Simulation summary

Crystal  Space group  Method  Computed band-gap energy [eV]
SrPb4Se4S  Immm  DFT (PBEsol)  0.77